Simulation summary

PBEsol gives PdPt<sub>7</sub>Se<sub>8</sub> (Pm) an energy of mixing from PdSe and PtSe in the P42/m structure of -0.994 meV/atom.